NbTi3O8 (space group #25) was studied in r²SCAN, where its cell volume per atom equals 17.5 Å³ per atom.
Ca2PbSnO6 (space group #87) (P = 6 GPa) was studied in AM05, where its cell volume per atom equals 13.0 Å³ per atom.
Ba2CuCr2P4 (space group #72) was studied in PBE, where its cell volume per atom equals 21.8 Å³ per atom.
Within PET-OMAD-S (machine-learned potential), MgPbAs2 (space group #156) is found to have a cell volume per atom of 28.9 Å³ per atom.